First-principles data

We ran rev-vdW-DF2 on H at a subsurface interstitial site of Si-terminated C54-TiSi2(111) (axes a < b < c, the most weakly bound atom of an adsorbed layer of 10.3 H atoms/nm² (7 per cell), with the others left on the surface, most stable site 2.15 to 4.3 Å deep) (remark: the clean surface is partly reconstructed; the layer reconstructs the surface, and other reconstructions may be lower) and found that its h_H above the clean-surface top atomic plane is -3.65 Å, its closest hydrogen–silicon contact distance is 1.80 Å, its closest hydrogen–titanium contact distance is 1.83 Å, its nearest-neighbor H–H distance between this atom and the rest of the layer is 4.66 Å and its net Bader charge of H is -0.60 e.
We ran rev-vdW-DF2 on interstitially dissolved H in the subsurface region of NiSi(010) terminated by Ni and Si (axes b < a < c, 1.7 H atoms/nm², most stable site up to 2.15 Å deep) and found that its h_H above the clean-surface top atomic plane is -0.97 Å, its closest hydrogen–nickel contact distance is 1.57 Å, its closest hydrogen–silicon contact distance is 1.77 Å and its net Bader charge of H is -0.34 e.